Computed values

1. amorphous SiO₂ film surface with an areal OH density of 4.1/nm², reaction [C2H3O2]* + Mo(MeCp)(CO)2(NO) → [C2H3O2]Mo(MeCp)(CO)(NO)* + CO (Mo(MeCp)(CO)2(NO) = dicarbonyl(methylcyclopentadienyl)(nitrosyl)molybdenum) at a full inhibitor layer of acetic acid (bound by AcOH + OH* → C2H3O2* + H2O; 3.4 per nm²), 1.45 nm² cell, gas at 10 Pa: transition-state theory on rev-vdW-DF2//r2SCAN+rVV10 (remark: not checked against measurements; from a constrained structure, not a true saddle; one patch of a glass that a learned potential made; the slab has a lower form; with estimated vibrations) base-10 logarithm of the per-site net rate in s⁻¹ at 150 °C, assuming no competing reactions -13.3, base-10 logarithm of the per-site net rate in s⁻¹ at 250 °C, assuming no competing reactions -11.0, base-10 logarithm of the per-site net rate in s⁻¹ at 350 °C, assuming no competing reactions -9.4
2. bare Cu(111) surface, reaction [C2H4S2]H* + Ru(EtCp)2 → [C2H4S2]Ru(EtCp)* + EtCpH (Ru(EtCp)2 = bis(ethylcyclopentadienyl)ruthenium) at a full inhibitor layer of 1,2-ethanedithiol (bound by ethanedithiol → C2H5S2* + ½ H2; 6.1 per nm²), 1.48 nm² cell, gas at 10 Pa: transition-state theory on rev-vdW-DF2//r2SCAN+rVV10 (remark: not checked against measurements; with estimated vibrations) base-10 logarithm of the per-site net rate in s⁻¹ at 150 °C, assuming no competing reactions -11.2, base-10 logarithm of the per-site net rate in s⁻¹ at 250 °C, assuming no competing reactions -9.2, base-10 logarithm of the per-site net rate in s⁻¹ at 350 °C, assuming no competing reactions -7.7
3. Ge(100) (2×1) reconstructed surface with every dimer atom capped by one H, reaction Ge-H* + HfCl4 → Ge-Cl* + HfHCl3, 1.28 nm² cell, gas at 10 Pa: transition-state theory on HSE06-D3(BJ)//r2SCAN+rVV10 (remark: r2SCAN+rVV10 missed its lab check on sticking probabilities) base-10 logarithm of the per-site net rate in s⁻¹ at 150 °C, assuming no competing reactions -9.4, base-10 logarithm of the per-site net rate in s⁻¹ at 250 °C, assuming no competing reactions -6.7, base-10 logarithm of the per-site net rate in s⁻¹ at 350 °C, assuming no competing reactions -4.9, base-10 logarithm of the per-site net rate in s⁻¹ at 450 °C, assuming no competing reactions -4.0
4. bare W(110) surface, reaction [C6H6N]* + HfCp2Cl2 → Cl* + [C6H6N]Hf(C5H5)2Cl* (HfCp2Cl2 = dichlorobis(cyclopentadienyl)hafnium) at a full inhibitor layer of aniline (bound by aniline → C6H6N* + ½ H2; 2.7 per nm²), 1.48 nm² cell, gas at 10 Pa: transition-state theory on r2SCAN+rVV10 (remark: not checked against measurements; an unconfirmed saddle; the product can fall back, so it assumes a further step that takes 1 s; with estimated vibrations) base-10 logarithm of the per-site net rate in s⁻¹ at 150 °C, assuming no competing reactions -6.4, base-10 logarithm of the per-site net rate in s⁻¹ at 250 °C, assuming no competing reactions -5.8, base-10 logarithm of the per-site net rate in s⁻¹ at 350 °C, assuming no competing reactions -7.0
5. pristine (110) surface of NiAl, reaction Ru(EtCp)2 → C14H17Ru* + H* (by C-H scission; Ru(EtCp)2 = bis(ethylcyclopentadienyl)ruthenium) at a full inhibitor layer of butanethiol (bound by BuSH → C4H9S* + ½ H2; 6.5 per nm²), 0.92 nm² cell, gas at 10 Pa: transition-state theory on rev-vdW-DF2//r2SCAN+rVV10 (remark: not checked against measurements; a surface atom is drawn up, over an unknown barrier; an inhibitor lifts off the surface, over an unknown barrier; crowded by its periodic images; from a constrained structure, not a true saddle; includes a rearrangement of the surface; its electronic state is in doubt; the final products' energy is unknown; with estimated vibrations) base-10 logarithm of the per-site net rate in s⁻¹ at 150 °C, assuming no competing reactions -31.9, base-10 logarithm of the per-site net rate in s⁻¹ at 250 °C, assuming no competing reactions -25.9, base-10 logarithm of the per-site net rate in s⁻¹ at 350 °C, assuming no competing reactions -21.7
6. (0001)-oriented wurtzite ZnO with a hydroxyl-terminated surface carrying 5.6 bridged OH groups/nm², reaction MoF6 → MoF5* + F*, 1.08 nm² cell, gas at 10 Pa: transition-state theory on optB88-vdW//r2SCAN+rVV10 (remark: r2SCAN+rVV10 missed its lab check on sticking probabilities; includes a rearrangement of the surface; other bonds change too; the polar slab has an unscreened field; the product can fall back, so it assumes a further step that takes 1 s) base-10 logarithm of the per-site net rate in s⁻¹ at 150 °C, assuming no competing reactions 3.5, base-10 logarithm of the per-site net rate in s⁻¹ at 250 °C, assuming no competing reactions 3.0, base-10 logarithm of the per-site net rate in s⁻¹ at 350 °C, assuming no competing reactions 2.7, base-10 logarithm of the per-site net rate in s⁻¹ at 450 °C, assuming no competing reactions 2.4
7. amorphous HfO₂ film surface with an areal OH density of 6.7/nm², reaction [C6H5N]H* + Y(MeCp)3 → [C6H5N]Y(MeCp)2* + MeCpH (Y(MeCp)3 = tris(methylcyclopentadienyl)yttrium) at a full inhibitor layer of aniline (bound by aniline + OH* → C6H6N* + H2O; 4.2 per nm²), 1.19 nm² cell, gas at 10 Pa: transition-state theory on HSE06-D3(BJ)//r2SCAN+rVV10 (remark: not checked against measurements; from a constrained structure, not a true saddle; one patch of a glass that a learned potential made; the final products' energy is unknown; with estimated vibrations) base-10 logarithm of the per-site net rate in s⁻¹ at 150 °C, assuming no competing reactions -40.2, base-10 logarithm of the per-site net rate in s⁻¹ at 250 °C, assuming no competing reactions -33.1, base-10 logarithm of the per-site net rate in s⁻¹ at 350 °C, assuming no competing reactions -28.3
8. amorphous Ta2O5 with 4.7 OH per nm², reaction [C2H3O2]* + MoCl5 → Cl* + [C2H3O2]MoCl4* at a full inhibitor layer of acetic acid (bound by AcOH + OH* → C2H3O2* + H2O; 3.9 per nm²), 1.27 nm² cell, gas at 10 Pa: transition-state theory on optB88-vdW//r2SCAN+rVV10 (remark: not checked against measurements; from a constrained structure, not a true saddle; in the adsorbed product the ligand only bridges to the surface; one patch of a glass that a learned potential made; other bonds change too; the product can fall back, so it assumes a further step that takes 1 s; the slab has a lower form; with estimated vibrations) base-10 logarithm of the per-site net rate in s⁻¹ at 250 °C, assuming no competing reactions 1.0, base-10 logarithm of the per-site net rate in s⁻¹ at 400 °C, assuming no competing reactions -1.9
9. a-MoO₃ surface (4.1 OH nm⁻²) representing the native oxide of molybdenum, reaction O-[C4H12NSi]* + MoO2Cl2 → O-MoOCl2(O[C4H12NSi])* at a full inhibitor layer of bis(dimethylamino)dimethylsilane (bound by SiMe2(NMe2)2 + H* → SiC4H12N* + C2H7N; 2.0 per nm²), 1.46 nm² cell, gas at 10 Pa: transition-state theory on rev-vdW-DF2//r2SCAN+rVV10 (remark: not checked against measurements; one patch of a glass that a learned potential made; the product can fall back, so it assumes a further step that takes 1 s; with estimated vibrations) base-10 logarithm of the per-site net rate in s⁻¹ at 250 °C, assuming no competing reactions -10.9, base-10 logarithm of the per-site net rate in s⁻¹ at 400 °C, assuming no competing reactions -11.1, base-10 logarithm of the per-site net rate in s⁻¹ at 550 °C, assuming no competing reactions -11.6
10. amorphous Al₂O₃ film surface with an areal OH density of 7.2/nm², reaction O-H* + MoO2Cl2 → O-MoO2Cl* + HCl at a full inhibitor layer of octylphosphonic acid (bound by OctPO3H2 → OctPO3H2*; 4.5 per nm²), 1.11 nm² cell, gas at 10 Pa: transition-state theory on HSE06-D3(BJ)//r2SCAN+rVV10 (remark: not checked against measurements; an unconfirmed saddle; one patch of a glass that a learned potential made; the reference layer relaxed to a lower form; the slab has a lower form; with estimated vibrations) base-10 logarithm of the per-site net rate in s⁻¹ at 250 °C, assuming no competing reactions -19.2, base-10 logarithm of the per-site net rate in s⁻¹ at 400 °C, assuming no competing reactions -14.9, base-10 logarithm of the per-site net rate in s⁻¹ at 550 °C, assuming no competing reactions -12.2
11. non-crystalline TiO₂ (OH coverage 4.1 nm⁻²) carrying the adduct of O-H* + Ru(cymene)(chd) → O-Ru(cymene)(chd·H)*, reaction Ru(cymene)(chd·H)* + H2 → Ru(chd·H)(H2)* + cymene (with the co-reactant's H-H bond parted), 1.46 nm² cell, gas at 10 Pa: transition-state theory on HSE06-D3(BJ)//r2SCAN+rVV10 (remark: not checked against measurements; a lower path may exist; an approximate top, which may be no true saddle; one patch of a glass that a learned potential made; with estimated vibrations) base-10 logarithm of the per-site net rate in s⁻¹ at 150 °C, assuming no competing reactions -16.5, base-10 logarithm of the per-site net rate in s⁻¹ at 250 °C, assuming no competing reactions -12.7, base-10 logarithm of the per-site net rate in s⁻¹ at 350 °C, assuming no competing reactions -10.1, base-10 logarithm of the per-site net rate in s⁻¹ at 450 °C, assuming no competing reactions -8.2
12. wurtzite CoO(0001) with 5.7 bridging OH per nm² (a model of cobalt's native oxide), reaction Ru(tmm)(CO)3 → Ru(tmm)(CO)2* + CO (Ru(tmm)(CO)3 = tricarbonyl(trimethylenemethane)ruthenium) at a full inhibitor layer of 3-hexyne (bound by hexyne + H* → C6H11*; 2.8 per nm²), less one molecule per cell,, 1.40 nm² cell, gas at 10 Pa: transition-state theory on optB88-vdW//r2SCAN+rVV10 (remark: not checked against measurements; an unconfirmed saddle; this method nearly closes the oxide's gap; with estimated vibrations) base-10 logarithm of the per-site net rate in s⁻¹ at 150 °C, assuming no competing reactions -9.6, base-10 logarithm of the per-site net rate in s⁻¹ at 250 °C, assuming no competing reactions -7.9, base-10 logarithm of the per-site net rate in s⁻¹ at 350 °C, assuming no competing reactions -6.7
13. Mo(110), with half a layer of O in threefold hollows (2×1), reaction [C6H6N]* + Hf(NMe2)4 → NMe2* + [C6H6N]Hf(NMe2)3 (Hf(NMe2)4 = tetrakis(dimethylamido)hafnium) at a full inhibitor layer of aniline (bound by aniline → C6H6N* + ½ H2; 3.9 per nm²), 1.82 nm² cell, gas at 10 Pa: transition-state theory on optB88-vdW//r2SCAN+rVV10 (remark: not checked against measurements; from a constrained structure, not a true saddle; the final products' energy is unknown; with estimated vibrations) base-10 logarithm of the per-site net rate in s⁻¹ at 150 °C, assuming no competing reactions -38.2, base-10 logarithm of the per-site net rate in s⁻¹ at 250 °C, assuming no competing reactions -32.3, base-10 logarithm of the per-site net rate in s⁻¹ at 350 °C, assuming no competing reactions -28.3
14. bare C54 TiSi₂(001) surface, reaction Hf(NMe2)4 → C8H23HfN4* + H* (by C-H scission; Hf(NMe2)4 = tetrakis(dimethylamido)hafnium) at a full inhibitor layer of butanal (bound by butanal → C4H7O* + H*; 3.8 per nm²), less one molecule per cell,, 1.57 nm² cell, gas at 10 Pa: transition-state theory on rev-vdW-DF2//r2SCAN+rVV10 (remark: not checked against measurements; a product has no bond to the surface, and might desorb; assumes that the H is carried off; the inhibitors move aside, over an unknown barrier; the slab has a lower form; with estimated vibrations) base-10 logarithm of the per-site net rate in s⁻¹ at 150 °C, assuming no competing reactions -10.2, base-10 logarithm of the per-site net rate in s⁻¹ at 250 °C, assuming no competing reactions -9.7, base-10 logarithm of the per-site net rate in s⁻¹ at 350 °C, assuming no competing reactions -9.3
15. bare Pt(111) surface, reaction Ru(tmm)(CO)3 → C7H5O3Ru* + H* (by C-H scission; Ru(tmm)(CO)3 = tricarbonyl(trimethylenemethane)ruthenium) at a full inhibitor layer of acetic acid (bound by AcOH → C2H3O2* + ½ H2; 7.2 per nm²), 1.67 nm² cell, gas at 10 Pa: transition-state theory on r2SCAN+rVV10 (remark: not checked against measurements; a structure isn't fully relaxed; an inhibitor lifts off the surface, over an unknown barrier; from a constrained structure, not a true saddle; includes a rearrangement of the surface; other bonds change too; the final products' energy is unknown; the inhibitors move aside, over an unknown barrier; with estimated vibrations) base-10 logarithm of the per-site net rate in s⁻¹ at 150 °C, assuming no competing reactions -42.7, base-10 logarithm of the per-site net rate in s⁻¹ at 250 °C, assuming no competing reactions -34.9, base-10 logarithm of the per-site net rate in s⁻¹ at 350 °C, assuming no competing reactions -29.6
16. model native oxide of W: a-WO₃, 4.1 OH nm⁻², reaction O-H* + HfCl4 → O-HfCl3* + HCl at a full inhibitor layer of 3-hexyne (bound by hexyne + H* → C6H11*; 2.7 per nm²), 1.46 nm² cell, gas at 10 Pa: transition-state theory on HSE06-D3(BJ)//r2SCAN+rVV10 (remark: not checked against measurements; from a constrained structure, not a true saddle; one patch of a glass that a learned potential made; the products lie above the transition state; the separated products may be too high; with estimated vibrations) base-10 logarithm of the per-site net rate in s⁻¹ at 150 °C, assuming no competing reactions -8.2, base-10 logarithm of the per-site net rate in s⁻¹ at 250 °C, assuming no competing reactions -6.7, base-10 logarithm of the per-site net rate in s⁻¹ at 350 °C, assuming no competing reactions -5.7
17. pristine (100) surface of TiN, reaction [C7H8N]* + MoCl5 → Cl* + [C7H8N]MoCl4* at a full inhibitor layer of p-toluidine (bound by toluidine → C7H8N* + ½ H2; 5.6 per nm²), less one molecule per cell,, 1.78 nm² cell, gas at 10 Pa: transition-state theory on rev-vdW-DF2//r2SCAN+rVV10 (remark: not checked against measurements; each molecule is taken to wait as the bound ion; from a constrained structure, not a true saddle; in the adsorbed product the ligand only bridges to the surface; the adsorbed precursor is ionized, so this holds only at about one per cell; the product can fall back, so it assumes a further step that takes 1 s; the top may be a constrained point on the way into the layer; the top of the way in, as none of the reaction's own was located; with estimated vibrations) base-10 logarithm of the per-site net rate in s⁻¹ at 250 °C, assuming no competing reactions -13.7, base-10 logarithm of the per-site net rate in s⁻¹ at 400 °C, assuming no competing reactions -12.7, base-10 logarithm of the per-site net rate in s⁻¹ at 550 °C, assuming no competing reactions -13.1
18. bare Ru(0001) surface, reaction [C9H15N2]* + HfCl4 → Cl* + [C9H15N2]HfCl3* at a full inhibitor layer of 1,3-diisopropylimidazol-2-ylidene (bound by IiPr → C9H15N2* + ½ H2; 1.9 per nm²), 1.57 nm² cell, gas at 10 Pa: transition-state theory on r2SCAN+rVV10 (remark: not checked against measurements; with estimated vibrations) base-10 logarithm of the per-site net rate in s⁻¹ at 150 °C, assuming no competing reactions -17.8, base-10 logarithm of the per-site net rate in s⁻¹ at 250 °C, assuming no competing reactions -14.5, base-10 logarithm of the per-site net rate in s⁻¹ at 350 °C, assuming no competing reactions -12.5
19. amorphous Si3N4 with 4.3 NH2 and 4.3 NH per nm², carrying the product of N-H* + CoCp2 → N-Co(C5H5)* + CpH, reaction Co(C5H5)* + H2 → CoH* + CpH, 1.16 nm² cell, gas at 10 Pa: transition-state theory on ωB97M-V//r2SCAN+rVV10 (remark: not checked against measurements; a bond of the adsorbed molecule is much longer than in the gas; includes a rearrangement of the surface; its edge-sharing tetrahedra may be unusually reactive; one patch of a glass that a learned potential made; the precursor's own reaction is doubtful; the reference surface relaxed to a lower form; the slab has a lower form) base-10 logarithm of the per-site net rate in s⁻¹ at 150 °C, assuming no competing reactions -10.0, base-10 logarithm of the per-site net rate in s⁻¹ at 250 °C, assuming no competing reactions -6.7, base-10 logarithm of the per-site net rate in s⁻¹ at 350 °C, assuming no competing reactions -4.5, base-10 logarithm of the per-site net rate in s⁻¹ at 450 °C, assuming no competing reactions -3.1
20. hydroxylated (0001) surface of hexagonal La₂O₃ with 10.0 OH groups per nm², reaction MoO2Cl2 → MoO2Cl* + Cl* at a full inhibitor layer of aniline (bound by aniline + OH* → C6H6N* + H2O; 3.3 per nm²), less one molecule per cell,, 1.20 nm² cell, gas at 10 Pa: transition-state theory on HSE06-D3(BJ)//r2SCAN+rVV10 (remark: not checked against measurements; from a constrained structure, not a true saddle; the product can fall back, so it assumes a further step that takes 1 s; the slab has a lower form; the surface has many forms, and lower ones may exist; with estimated vibrations) base-10 logarithm of the per-site net rate in s⁻¹ at 250 °C, assuming no competing reactions 0.3, base-10 logarithm of the per-site net rate in s⁻¹ at 400 °C, assuming no competing reactions -2.0, base-10 logarithm of the per-site net rate in s⁻¹ at 550 °C, assuming no competing reactions -4.3
21. Si(100) (2×1) reconstructed surface with every dimer atom capped by one Cl, reaction Cl* + HfCp(NMe2)3 → NMe2* + Hf(C5H5)Cl(NMe2)2 (HfCp(NMe2)3 = (cyclopentadienyl)tris(dimethylamido)hafnium), 1.18 nm² cell, gas at 10 Pa: transition-state theory on r2SCAN+rVV10 (remark: this method missed its lab check on sticking probabilities; a lower path may exist; an electron probably moves on adsorption) base-10 logarithm of the per-site net rate in s⁻¹ at 150 °C, assuming no competing reactions -13.4, base-10 logarithm of the per-site net rate in s⁻¹ at 250 °C, assuming no competing reactions -11.6, base-10 logarithm of the per-site net rate in s⁻¹ at 350 °C, assuming no competing reactions -10.4, base-10 logarithm of the per-site net rate in s⁻¹ at 450 °C, assuming no competing reactions -9.7
22. Cu₂O(100) model of the Cu native oxide, with 5.6 bridging OH sites per nm², reaction butanal → butanal* (bound by its C and its O, with one of the surface's OH pulled off it and onto the C), 1.43 nm² cell, gas at 10 Pa: transition-state theory on optB88-vdW//r2SCAN+rVV10 (remark: r2SCAN+rVV10 missed its lab check on sticking probabilities; the product can fall back, so it assumes a further step that takes 1 s) base-10 logarithm of the per-site net rate in s⁻¹ at 150 °C, assuming no competing reactions -6.2, base-10 logarithm of the per-site net rate in s⁻¹ at 250 °C, assuming no competing reactions -7.8, base-10 logarithm of the per-site net rate in s⁻¹ at 350 °C, assuming no competing reactions -8.9, base-10 logarithm of the per-site net rate in s⁻¹ at 450 °C, assuming no competing reactions -9.7
23. bare Co(0001) surface, reaction C2H3O2* + H2 → AcOH + H* at a full inhibitor layer of acetic acid (bound by AcOH → C2H3O2* + ½ H2; 6.8 per nm²), 1.47 nm² cell, gas at 10 Pa: transition-state theory on optB88-vdW//r2SCAN+rVV10 (remark: r2SCAN+rVV10 missed its lab check on layers' densities and losses; includes a rearrangement of the surface; other bonds change too) base-10 logarithm of the per-site net rate in s⁻¹ at 150 °C, assuming no competing reactions -1.7, base-10 logarithm of the per-site net rate in s⁻¹ at 250 °C, assuming no competing reactions -0.8, base-10 logarithm of the per-site net rate in s⁻¹ at 350 °C, assuming no competing reactions -0.2, base-10 logarithm of the per-site net rate in s⁻¹ at 450 °C, assuming no competing reactions 0.2